First-principles data

1. tetragonal Al₂Ag₂Sr (I4/mmm, No. 139), (1 0 0) face, slab thickness = 8.7 Å: LDA WF 3.74 eV
2. monoclinic SnZrS₂Se₂ (Cc, No. 9), neutral point defect V(Se) (next to 2 Sn and 1 Zr), relative to the pure elements, supercell of 24 atoms: PET-MAD-S 1.6 (machine-learned potential) E_f 1.40 eV
3. tetragonal Nb₃Se₂ (I4/mmm, No. 139), freestanding sheet, layer count 3: r²SCAN+D3(BJ) calculated energy gap 0.00 eV
4. monoclinic Cu₄Au₃Rh (C2/m, No. 12), (1 0 0) face, slab thickness = 10.0 Å: PBEsol surface formation energy 1.70 J/m²
5. orthorhombic Al₃PAs₂ (Imm2, No. 44), (0 1 0) face, slab thickness = 6.0 Å: r²SCAN E_vac − E_VBM 5.77 eV
6. cubic InPdPtSc (F4̄3m, No. 216), (1 1 0) face, slab thickness = 4.6 Å: r²SCAN (remark: doubtful) electronic DOS in a window of about ±0.2 eV centered on the Fermi energy 0.538 states/eV per atom
7. rhombohedral CuAg₄ (R3̄m, No. 166): LDA (remark: doubtful: it includes the strain energy of another functional's geometry) heat of formation 0.10 eV/atom
8. TaCu2Al (P4mm): HSE06 electronic DOS in a window of about ±0.2 eV centered on the Fermi energy 0.297 states/eV per atom, average Fermi velocity 7.246 10⁵ m/s